Calculated properties

C12H14Cl2N2O8 (P-1) by r2SCAN+rVV10 → energy of formation -0.11 eV/atom